Q: What does r²SCAN give for EuMgRuH6 (F-43m)?
A: The ΔH$_{f}$ is -0.50 eV/atom.

Q: What does optB86b-vdW give for K$_{2}$MgSbI (No. 59)?
A: The ΔH$_{f}$ is -0.94 eV/atom.

Task: estimate the r²SCAN result for Re$_{2}$Co$_{21}$B$_{6}$ (No. 225).
Answer: ΔH$_{f}$ -0.10 eV/atom

Q: What does r²SCAN give for CaAl2Si2-type BaCd$_{2}$As$_{2}$?
A: The ΔH$_{f}$ is -0.81 eV/atom.

Task: estimate the r2SCAN+rVV10 result for TiNiCu4Se4 (C2, #5).
Answer: ΔH$_{f}$ -0.40 eV/atom

Task: estimate the GGA-PBE result for MnNiAs (No. 129).
Answer: ΔH$_{f}$ -0.24 eV/atom

Q: What does r²SCAN give for LiMn$_{2}$SbTe (No. 99)?
A: The ΔH$_{f}$ is -0.53 eV/atom.

Task: estimate the r²SCAN result for ordered Cs$_{0.5}$Rb$_{1.5}$Te (No. 11).
Answer: ΔH$_{f}$ -1.22 eV/atom

Q: What does r²SCAN give for Fe$_{4}$NiZnB$_{4}$ (No. 25)?
A: The ΔH$_{f}$ is -0.20 eV/atom.

Task: estimate the r²SCAN result for Eu$_{2}$HF$_{3}$ (No. 189).
Answer: ΔH$_{f}$ -3.22 eV/atom

Q: What does r2SCAN+rVV10 give for La2PI2 (P-3m1)?
A: The ΔH$_{f}$ is -1.83 eV/atom.

Q: What does r2SCAN+rVV10 give for (PH$_{2}$Cl)(PCl$_{3}$)(POCl$_{3}$)·H$_{2}$O (No. 1)?
A: The ΔH$_{f}$ is -0.87 eV/atom.